According to PBE, rutile-type zirconium oxide has a formation energy of -3.38 eV per atom. Experimentally, ZrO2 (monoclinic, P21/c) has a formation enthalpy of -261.5 kcal/mol (298 K). According to LDA, Ga5AlPAs5 in Pm (remark: doubtful: it includes the strain energy of another functional's geometry) has a formation energy of -0.34 eV per atom. At the PW91 level, double perovskite ScBa<sub>2</sub>TaO<sub>6</sub> (P4/mmm order with 100% unlike pairs) shows a formation energy of -3.47 eV per atom. According to optB88-vdW, Sc2YN3 in Immm has a formation energy of -2.15 eV per atom. At the r2SCAN level, ordered Mg<sub>0.2</sub>Zn<sub>0.8</sub>O in R3m, rhombohedral (remark: doubtful: it includes the strain energy of another functional's geometry) shows a formation energy of -1.87 eV per atom. At the SevenNet-l3i5 (machine-learned potential) level, Pb<sub>2</sub>SnHfO<sub>6</sub> in P4/mmm, tetragonal shows a formation energy of -1.96 eV per atom. At the MACE-MPA-0 (machine-learned potential) level, GeSi<sub>2</sub>S<sub>6</sub> in C222, orthorhombic shows a formation energy of -0.30 eV per atom. According to PET-OMat-S (machine-learned potential), Au<sub>3</sub>Zn in R-3m, rhombohedral has a formation energy of -0.10 eV per atom. According to PBE, fluorite-type Al<sub>2</sub>Cu in Fm-3m, cubic has a formation energy of -0.18 eV per atom. As measured, Al2Cu (I4/mcm) has a formation enthalpy of -9.75 kcal/mol (298 K). According to PET-MAD-S 1.6 (machine-learned potential), GeAs2S2Te2 in Imm2 has a formation energy of 0.06 eV per atom. At the PET-OMat-S (machine-learned potential) level, Ba2CrVS6 in P-3m1 shows a formation energy of -1.30 eV per atom. At the LDA level, WSTe in P-6m2, hexagonal (remark: doubtful: it includes the strain energy of another functional's geometry) shows a formation energy of -0.50 eV per atom. According to PBEsol, Y<sub>2</sub>NiSi<sub>3</sub> in P-6m2, hexagonal has a formation energy of -0.77 eV per atom. According to PBEsol, In<sub>3</sub>BP<sub>3</sub>Sb in P3m1, trigonal has a formation energy of 0.23 eV per atom. At the PET-OMAD-S (machine-learned potential) level, Zr<sub>5</sub>Nb in Pmm2, orthorhombic shows a formation energy of 0.06 eV per atom. At the PBEsol level, ScAl<sub>3</sub>O<sub>6</sub> in R3, rhombohedral shows a formation energy of -3.17 eV per atom.